Q: What does r²SCAN give for Fe6 Ga1 Sn2 Ta3 (space group Immm)?
A: The volume is 14.2 Å³ per atom.